## CuAl2SbO6 (space group P-1)
r2SCAN+rVV10 results
mass per unit volume: 5.53 g/cm^3
E_compound − E_competing phases: 92 meV per atom
cohesive energy per atom: 5.42 eV atom⁻¹

## Co2Zr2TaN5 (space group P21/m)
DFT (r2SCAN) results
net magnetization: 0.0 μ_B/atom

## BiPd2ZrS6 (space group P21/m)
r2SCAN+rVV10 results
net magnetization: 0.0 μ_B/atom

## KSb3S6 (space group C2/c)
DFT (r2SCAN) results
ΔH_f: -0.5 eV atom⁻¹

## HfTi2Cr3Ge3 (space group Amm2), double counting: fixed, bands: pbesol, kelvin: 600
PBEsol+DMFT at 600 K with a fixed double counting results
magnetic-ion share of the DMFT DOS at the gap edge where that share is smaller (0 if gapless or if a wide band sets the gap): 0.00 %

## Mg2Ge2O4(O2) (space group Pmma)
DFT (r2SCAN) results
electronic dielectric permittivity ε_el (r2SCAN meta-GGA): 3.39

## CrSn2O6 (space group Pca2_1)
r2SCAN+U+rVV10 results
cell volume per atom: 11 Å³ per atom

## kravtsovite (PdAg2S), (110) slab
r2SCAN+rVV10 results
surface energy σ: 0.8 J/m^2

## Ba6Si2OS (space group R-3)
r2SCAN+rVV10 results
mass per unit volume: 4.47 g/cm^3
E_compound − E_competing phases: 84 meV per atom
cohesive energy per atom: 4.16 eV atom⁻¹

## Mg2Ge3O8 (space group C2/m)
DFT (r2SCAN) results
mass per unit volume: 4.88 g/cm^3
E_compound − E_competing phases: 37 meV per atom
cohesive energy per atom: 5.10 eV atom⁻¹

## Cu2Mg3O5 (space group C2)
r2SCAN+U results
net magnetization: 0.0 μ_B/atom

## Ti5Mo2 (space group R-3m)
DFT (r2SCAN) results
largest local moment: 0.82 μB
magnetic polarization J: 0.07 T
absolute DOS spin polarization at E_F: 13 %
FM stabilisation energy against the most favourable competing order: 22 meV per magnetic atom

## MgFeAs (space group P4/nmm)
DFT-PBEsol results
net magnetization: 0.0 μ_B/atom

## Na2MgSc2Te5 (space group P3m1)
r2SCAN+rVV10 results
computed band gap E_g: 1.1 eV

## BeW2N4 (space group R3m), (11-20) slab
DFT (r2SCAN) results
surface energy σ: 3.2 J/m^2

## Ni2InAlO5 (space group Cm)
r2SCAN+U results
ΔH_f: -2.0 eV atom⁻¹